DFT results

Calculations on TaTlRbSBr5 [Imm2] with vdW-DF3-opt2 (remark: doubtful: it includes the strain energy of another functional's geometry) yield an energy of mixing from Tl2TaSBr5 and Rb2TaSBr5 in the I4mm structure of 0.767 meV/atom.